Pt solute at the Σ5(210)[001] STGB in fcc Ir, substituting on the most open Ir site, one solute atom per 0.83 nm²; r2SCAN (remark: this method missed its lab check); energy of the segregated solute minus that of the solute on a substitutional site in bulk Ir -0.50 eV
adsorbed AlH<sub>3</sub>Cl → adsorbed AlH<sub>2</sub>Cl + adsorbed H on η2-CuAl(001) with Al/Cu termination, lattice axes labelled so that b < c < a; rev-vdW-DF2 (remark: this method missed its lab check); energy barrier for the surface reaction from the adsorbed initial state 0.47 eV
vapor-phase oxidative addition (OA) step CoCl<sub>2</sub> + CH<sub>4</sub> → CoH(CH<sub>3</sub>)Cl<sub>2</sub>; PW6B95-D3(BJ)//ωB97X-D3(BJ) (remark: the same calculation in ωB97M-V missed its lab check on activation energies); ΔH‡(298 K) relative to separated reactants on the doublet surface 225.2 kJ mol⁻¹
amorphous 1:2:1 indium-gallium-zinc oxide, O atom (bonded to 1 In, 2 Ga and 1 Zn; 3.35 Å from the defect) at an O vacancy holding two H (charge +2; as one H on metal and a hydroxyl; the missing O was bonded to 2 In, 1 Ga and 1 Zn; nearest metals Zn at 2.0 Å, In at 2.2 Å, In at 2.3 Å, Ga at 2.5 Å and In at 3.4 Å); LAK on r2SCAN geometries (remark: such values missed their lab check; a learned potential made the glass); ¹⁷O quadrupolar coupling constant C_Q -1.97 MHz
tetragonal rutile tin(IV) oxide, In<sub>Sn</sub>–Al<sub>Sn</sub> center, charge -1, spin 1/2, about Cs symmetry, nucleus: Sn with 6 O at 2.01 to 2.18 Å, 2.18 Å from the atom with the most spin; PBEsol on HSE06 geometries (remark: the isotropic part lacks core polarization); isotropic ¹¹⁹Sn hyperfine coupling constant A<sub>iso</sub> 162 MHz; ¹¹⁹Sn dipolar hyperfine coupling T (A∥ = a<sub>iso</sub> + 2T) 5.15 MHz
α-Al2O3 [R-3c], Mg on Al's site next to Y on Al's site, charge +2, spin 3/2, about C1 symmetry, nucleus: O with 3 Al at 1.89 to 2.14 Å, with the most spin; PBEsol on HSE06 geometries; a<sub>iso</sub>(¹⁷O) -9.03 MHz; anisotropic ¹⁷O hyperfine coupling constant b (A∥ = a + 2b) -26.6 MHz; quadrupolar coupling constant χ of oxygen-17 -7.38 MHz; atomic spin population (Voronoi partitioning) 0.524 electrons
wurtzite gallium mononitride, Mn<sub>Ga</sub>–Ca<sub>Ga</sub> center, net spin 2 μB at charge +1 and 3 μB at charge 0; DD-r2SCAN (remark: such values missed their lab check); luminescence band width at 0 K for capture of an electron by the defect with charge +1 0.51 eV
ordered Hf<sub>0.5</sub>Zr<sub>0.5</sub>O<sub>2</sub> [Pc], N<sub>O</sub>–Ga<sub>Hf</sub> center, polar orthorhombic phase, Hf and Zr in alternate (001) planes, charge +1, spin 1/2, on the O site with 2 Hf and 1 Zr at a mean 2.11 Å, about C1 symmetry, nucleus: Zr with 7 O at 2.04 to 2.31 Å, 3.08 Å from the atom with the most spin; DD-PBE0 on HSE06 geometries (remark: the isotropic part lacks core polarization); anisotropic component (A∥ − A<sub>iso</sub>)/2 of the ⁹¹Zr hyperfine tensor -2.84 MHz
wurtzite aluminium nitride, Os<sub>Al</sub>, charge -2, spin 3/2, about C3v symmetry, nucleus: N with 3 Al at 1.83 Å and 1 Os at 2.21 Å, 2.21 Å from the atom with the most spin, mean of 3 alike; r2SCAN on HSE06 geometries; ¹⁴N quadrupole coupling constant e²qQ/h 1.13 MHz; atomic spin population (Voronoi partitioning) 0.123 electrons
low quartz (silicon(IV) oxide), P<sub>Si</sub>–C<sub>O</sub> center, in its lowest form at each charge; DD-r2SCAN (remark: not checked against measurements); relaxation volume of the defect with charge +1, electron chemical potential at the VBM -0.6 Å³; ΔV<sub>rel</sub> (q = +1, E<sub>F</sub> = E<sub>C</sub>) 20.1 Å³
monoclinic hafnium dioxide, Ta<sub>Hf</sub>–C<sub>O</sub> center, charge -2, spin 1/2, on the O site with 4 Hf at a mean 2.20 Å, about C1 symmetry, nucleus: Hf with 7 O at 2.05 to 2.27 Å, 3.4 Å from the atom with the most spin; HSE06 (remark: hardly checked against measurements for such a metal; the isotropic part lacks core polarization); ¹⁷⁷Hf isotropic hyperfine parameter a<sub>iso</sub> 8.50 MHz; ¹⁷⁷Hf anisotropic hyperfine parameter b (A∥ = a + 2b) -0.28 MHz
gas-phase dissociative electron attachment e⁻ + MnCp(CO)(NCMe) → MnCp(NCMe)⁻ + CO, NCMe: acetonitrile; r2SCAN-D4//ωB97X-D3(BJ) (remark: not checked against measurements; a ground state's spin is unsure); reaction threshold energy from thermochemistry at 0 K 0.73 eV
BiSbTe<sub>3</sub> [P2/m], Ta<sub>i</sub>, an ordered alloy, with the pure elements as reservoirs; r2SCAN+rVV10 with HSE06 band edges (remark: an unsure finite-size correction; a lower state may be missing; not checked against measurements); defect formation energy at mid-gap 1.60 eV; equilibrium charge state for a mid-gap Fermi level 3 e
wolfram [Im-3m], randomly distributed Nb_W substitutional defects, 6.0 per 100 lattice sites; PBEsol; atomic RMSD from ideal lattice sites 0.01 Å; largest principal strain against the perfect crystal at equal volume, in any cell, uncertain by up to 2 points 0.1 %
a single Mg adatom on monolayer MoTe2; PBEsol (remark: the same calculation in r2SCAN+rVV10 missed its lab check on barriers); lowest hopping diffusion barrier 0.093 eV
gas-phase oxidative addition of HI to RuCl4 to form RuHCl4I; PBE0-D3(BJ)//ωB97X-D3(BJ) (remark: the same calculation in ωB97M-V missed its lab check on activation energies; a ground state's spin is unsure; spin-contaminated; a far lower saddle may exist); ΔH‡ (298 K, triplet path, vs. separated reactants) 107.0 kJ mol⁻¹
CH<sub>2</sub>N on the mixed aluminum/ruthenium-terminated RuAl (110) surface; RPBE//rev-vdW-DF2 (remark: the same calculation in rev-vdW-DF2 missed its lab check); formation energy referenced to gas-phase CH<sub>4</sub>, NH<sub>3</sub> and H<sub>2</sub> 1.42 eV
polar orthorhombic (Pca21) Hf0.5Zr0.5O2 with Ba on 6.25% of the cation sites and compensating vacancies on 3.12% of the O sites, clamped to the polar phase's (001) plane at -2% biaxial strain, in its own lowest orientation, one quasi-random Hf15Zr15Ba2O62 cell; PBEsol (remark: not checked against measurements); relative energy with respect to the ferroelectric Pca2_1 film -21.5 meV per formula unit
amorphous Ga-Zn oxide (Ga:Zn = 1:1), O atom (bonded to 2 Ga and 2 Zn; 3.87 Å from the defect) at interstitial H (charge +1; as a hydroxyl; nearest metals Zn at 2.4 Å, Ga at 2.4 Å, Zn at 2.4 Å, Ga at 2.6 Å and Zn at 3.0 Å); LAK on r2SCAN geometries (remark: such values missed their lab check; a learned potential made the glass); ¹⁷O quadrupolar coupling constant C_Q -2.32 MHz
gas-phase dissociative ionization e⁻ + Ru(allyl)Cl(CO) → Ru(allyl)Cl + CO⁺ + 2 e⁻; CCSD(T)//ωB97X-D3(BJ) (remark: not checked against measurements; some of this molecule's thresholds have a large triples correction); reaction threshold energy from thermochemistry at 0 K 16.09 eV
ScCp2 adsorbed on Sc/Si-terminated ScSi(010) (axes c < a < b); rev-vdW-DF2; shortest Sc–Si bond length between adsorbate and surface 2.79 Å; shortest Sc_ads–Sc_surf distance 3.53 Å; shortest C–Sc bond length between adsorbate and surface 2.58 Å; shortest H–Sc bond length between adsorbate and surface 2.18 Å; maximum Sc–C bond distance in the adsorbate 2.55 Å; longest C-C bond length in the adsorbate 1.46 Å
fluorine substituting for oxygen in amorphous indium gallium zinc oxide (In:Ga:Zn = 2:2:1), at an O site originally bonded to In at 2.10 Å, In at 2.11 Å, In at 2.16 Å, In at 2.65 Å, Fermi level at the conduction band minimum, against ½F2 and ½O2; HISS (remark: a learned potential made the glass; not checked against measurements; one site in one model); formation energy at charge +1 -0.50 eV
monoclinic ZrO2 [P21/c], Ga on Zr's site next to Nb on Zr's site, charge -1, spin 1/2, about C1 symmetry, nucleus: Nb with 7 O at 1.99 to 2.28 Å, part of the defect and with the most spin; HSE06; atomic spin population (Voronoi partitioning) 0.765 electrons; integrated s spin density inside the atomic PAW sphere 0.006 electrons; integrated p spin density inside the atomic PAW sphere 0.008 electrons; N<sub>d</sub>↑ − N<sub>d</sub>↓ in the atom's PAW sphere 0.745 electrons
ruthenium monosilicide [Pm-3m], freestanding 3.06 nm thick membrane with (100) surface orientation, made, 21 atomic layers, both faces Si-terminated, 300 K, current along [010]; RPBE on rescaled r2SCAN geometries (remark: not checked against measurements); ballistic-limit G/W (chemical potential shift Δμ = -0.2 eV) 20.7 G₀/nm; ballistic-limit G/W (chemical potential shift Δμ = -0.1 eV) 20.7 G₀/nm; ballistic-limit G/W (chemical potential shift Δμ = +0.1 eV) 18.8 G₀/nm; ballistic-limit G/W (chemical potential shift Δμ = +0.2 eV) 18.8 G₀/nm
amorphous 5:1:6 indium-gallium-zinc oxide, nearest metal to an H on metal at interstitial H (charge -1); LAK ΔSCF on r2SCAN geometries (remark: not checked against measurements; a learned potential made the glass; without the cell's charged background, about 0.2 eV higher per unit of positive charge; some sites include a lasting rearrangement of the glass; most sites probably have a lower form); avg. ΔBE(In 3d) (9 In sites, vs. mean In BE of the defect-free film) -0.14 eV; lowest In 3d binding energy shift among 9 In sites with respect to the In average in the defect-free film -0.54 eV; In 3d chemical shift with respect to the average In 3d binding energy in the defect-free film, highest of 9 sites where that atom is indium 0.17 eV; avg. ΔBE(Zn 2p) (18 Zn sites, vs. mean Zn BE of the defect-free film) 0.09 eV; lowest Zn 2p binding energy shift among 18 Zn sites with respect to the Zn average in the defect-free film -0.32 eV; Zn 2p chemical shift with respect to the average Zn 2p binding energy in the defect-free film, highest of 18 sites where that atom is zinc 0.75 eV
clean Ru(0001), Hf atom (bonded to H, 6 C and 2 Cl, and to 3 Ru of the surface) of intact adsorbed HfCp2Cl2, coverage 0.99 per nm²; r2SCAN+rVV10 (remark: partly dissociated, with a bond stretched by over 18%); r(Hf-H) 2.15 Å; minimum bond distance r<sub>min</sub>(Hf–C) 2.51 Å; longest Hf–C bond 2.66 Å; r(Hf-Cl) 2.56 Å; shortest Hf–Ru_surf bond distance 2.58 Å; d<sub>max</sub>(Hf–Ru) to the surface 3.22 Å
amorphous 2:3:1 indium-gallium-zinc oxide, O atom (bonded to 2 Ga and 2 Zn; 3.15 Å from the defect) at interstitial H (charge -1; as a hydroxyl; nearest metals In at 2.6 Å, Ga at 2.6 Å, In at 2.7 Å, Ga at 2.8 Å and In at 2.8 Å); r2SCAN (remark: not checked against measurements; a learned potential made the glass; metals trap two of the electrons, and in HSE06 such forms are almost never as stable as charge +1; includes a lasting rearrangement of the glass; without the cell's charged background, about 0.2 eV higher per unit of positive charge; with the core hole its sign may differ); initial-state chemical shift of the O 1s binding energy from its mean in the defect-free film 0.34 eV; change in the atom's initial-state O 1s binding energy on introducing the defect -0.32 eV
amorphous Si<sub>3</sub>N<sub>4</sub> with 4.3 NH<sub>2</sub>/nm² and 4.3 NH/nm², band of the symmetric N-H stretch of hydrogen-bonded NH2 bonded to Si (mixed with the antisymmetric N-H stretch of weakly hydrogen-bonded NH2 bonded to Si; one mode per cell) at the reacting site before the step N-H* + SiMe3(NMe2) → N-SiMe3* + HNMe2, 1.2 nm² cell; rev-vdW-DF2 (remark: one small patch, and a learned potential made the glass); average length of the stretching bonds 1.018 Å
C on O's site with added H near the interface of amorphous HfO2 on amorphous In3GaZn2O8, 0.5 Å into the amorphous In3GaZn2O8 from interface 1; HSE06 (remark: one site in one model; the passivant doesn't stay bonded at the defect; the defect moves or rebonds away from this site); net spin moment, q = +7 0.00 μ_B
amorphous form of In<sub>2</sub>O<sub>3</sub>, O atom (neighbours In at 2.06 Å (which has 5 O), In at 2.08 Å (5 O), In at 2.08 Å (5 O); 2.52 Å from the defect) at an O vacancy (charge +2; the missing O was bonded to 4 In; nearest metals In at 2.4 Å, In at 2.4 Å, In at 2.4 Å, In at 2.5 Å and In at 3.1 Å); HSE06 ΔSCF on r2SCAN geometries (remark: not checked against measurements; a learned potential made the glass; without the cell's charged background, about 0.2 eV higher per unit of positive charge); O 1s core-level binding energy shift relative to the O average in the defect-free film 0.24 eV
Cl-covered Au(100) at a coverage of 5.9 Cl atoms/nm², starting from the clean surface, 1.34 nm² cell; r2SCAN+rVV10 (remark: from a provisional projection); mean ICOHP in the starting surface of the gold–gold back bonds that remain intact, surface Au subsequently bonded to 1 added Cl -0.71 eV; mean ICOHP of remaining gold–gold back bonds after the modification at surface Au attached to 1 added Cl -0.66 eV
tantalum monophosphide [I4<sub>1</sub>md], freestanding 0.57 nm thick membrane with (001) surface orientation, made, 4 atomic layers, unlike faces with the top one Ta-terminated, with 9 Cl atoms/nm² adsorbed in an ordered layer on the top face; r2SCAN; DOS at E<sub>F</sub> per conductor atom 0.537 states/(eV atom)